DFT results

Compound & Space group & Case & Theory & Remark & E$_f$ [eV/atom] & lab value \\
\hline
Nb1 O7 Y3 & Cmcm & - & PBE & - & -3.34 & - \\
Cd2 Se1 Te3 Zn2 & Fmm2 & - & MACE-MPA-0+D3(BJ) (machine-learned potential) & - & -0.42 & - \\
S3 Sb2 & C2/m & - & MACE-MPA-0 (machine-learned potential) & doubtful: it includes the strain energy of another functional's geometry & -0.19 & S3 Sb2 (amorphous): formation enthalpy -35.2 kcal/mol (298 K, orange form) \\
KLiTa2O6 & C2 & - & r²SCAN & doubtful: it includes the strain energy of another functional's geometry & -2.87 & - \\
MgCuO2 & P21/m & - & LDA & doubtful: it includes the strain energy of another functional's geometry & -1.70 & - \\
Cd1 S1 Se1 Zn1 & Pm & - & PBE & - & -0.67 & - \\
Ca1 Cd3 Si1 & P4/nmm & - & revPBE+D3(BJ) & doubtful: it includes the strain energy of another functional's geometry & -0.10 & - \\
Ge1 O8 Si2 Sn1 & P1 & - & SevenNet-0+D3(BJ) (machine-learned potential) & - & -2.19 & - \\
tr6-CaGe$_2$ & - & - & PBE & doubtful: it includes the strain energy of another functional's geometry & -0.48 & - \\
Ga2 In1 N3 & Cm & - & PBEsol & doubtful: it includes the strain energy of another functional's geometry & -0.32 & - \\
Pt5 S2 Se8 & C2/m & two-dimensional structure, 1 ML & optB88-vdW & - & -0.29 & - \\
Pb1 Se2 Zn1 & R3m & - & MS2 & doubtful: it includes the strain energy of another functional's geometry & -0.37 & - \\